[r²SCAN] CsRbK2Cl4 (P2/m): lattice constant a = 8.008 Å, lattice constant b = 4.613 Å, lattice constant c = 8.076 Å
[r²SCAN] TaAs (tantalum arsenide) (I41md), Cu-on-Ta substitution (Cu_{Ta}), 1 in 18: lattice constant a = 3.446 Å, lattice constant c = 11.70 Å, mean distance from the doped site to its 6 nearest neighbours = 2.617 Å, change in volume per atom = -0.039 %
[r²SCAN] LaCuO3 (Imma), Zn substituting for Cu, 1 in 8: lattice constant a = 5.427 Å, lattice constant b = 7.687 Å, lattice constant c = 5.523 Å, mean distance from the doped site to its 6 nearest neighbours = 2.012 Å, change in volume per atom = 0.590 %
[r²SCAN] Zr5Sn3Si (P63/mcm), As-on-Si substitution (As_{Si}), 1 in 4: lattice constant a = 8.675 Å, lattice constant c = 5.895 Å, mean distance from the doped site to its 8 nearest neighbours = 2.782 Å, change in volume per atom = 0.300 %
[r²SCAN] CaYS2 (R-3m), Pb-on-Ca substitution (Pb_{Ca}), 1 in 7: lattice constant a = 3.950 Å, lattice constant c = 19.71 Å, mean distance from the doped site to its 6 nearest neighbours = 2.905 Å, change in volume per atom = 1.530 %
[r2SCAN+D3(BJ)] In3GaSe4 (P-6m2), P substituting for Se (site 1 of 4), 1 in 24: lattice constant a = 3.951 Å, lattice constant c = 33.23 Å, mean distance from the doped site to its 3 nearest neighbours = 2.361 Å, change in volume per atom = -0.902 %
[r2SCAN+D3(BJ)] BiSb5Se6Te3 (P1): lattice constant a = 4.128 Å, lattice constant b = 10.16 Å, lattice constant c = 10.94 Å
[r²SCAN] Ga3Al2NP4 (Cm): lattice constant a = 12.32 Å, lattice constant b = 3.738 Å, lattice constant c = 9.131 Å
[GGA-PBEsol] ScFe6Sn6 (P6/mmm), Bi-on-Sn substitution (Bi_{Sn}) (site 3 of 3), 1 in 18: lattice constant a = 5.295 Å, lattice constant c = 8.751 Å, mean distance from the doped site to its 8 nearest neighbours = 2.833 Å, change in volume per atom = 0.588 %
[r²SCAN] LiPd2 (Fd-3m), Au-on-Li substitution (Au_{Li}), 1 in 8: lattice constant a = 7.338 Å, mean distance from the doped site to its 16 nearest neighbours = 3.057 Å, change in volume per atom = -0.124 %
[GGA-PBEsol] BiTeO4 (C2), Se-on-Bi substitution (Se_{Bi}) (site 3 of 3), 1 in 4: lattice constant a = 12.76 Å, lattice constant b = 5.696 Å, lattice constant c = 10.31 Å, mean distance from the doped site to its 5 nearest neighbours = 2.048 Å, change in volume per atom = 1.633 %
[r²SCAN] Sn3Te (P4/mmm), I-on-Te substitution (I_{Te}), 1 in 8: lattice constant a = 4.404 Å, lattice constant c = 6.261 Å, mean distance from the doped site to its 6 nearest neighbours = 3.230 Å, change in volume per atom = 1.213 %
[r²SCAN] Ca2Br3Cl (Pm), Ag substituting for Ca (next to 5 Br and 1 Cl), 1 in 8: lattice constant a = 6.477 Å, lattice constant b = 4.211 Å, lattice constant c = 6.872 Å, mean distance from the doped site to its 6 nearest neighbours = 2.748 Å, change in volume per atom = -1.883 %
[r²SCAN] spinel nickel germanate, H-on-O substitution (H_{O}), 1 in 16: lattice constant a = 8.232 Å, mean distance from the doped site to its nearest neighbour = 1.575 Å, change in volume per atom = 0.285 %
[r²SCAN] rock-salt ZrC (Fm-3m): lattice constant a = 4.712 Å; vs measured: a = 4.69 Å (face-centred cubic)
[r²SCAN] Zr4Sn (Imma), Y substituting for Zr (11-fold site), 6.25% Y: lattice constant a = 4.986 Å, lattice constant b = 6.132 Å, lattice constant c = 14.81 Å, mean distance from the doped site to its 11 nearest neighbours = 3.193 Å, change in volume per atom = 1.493 %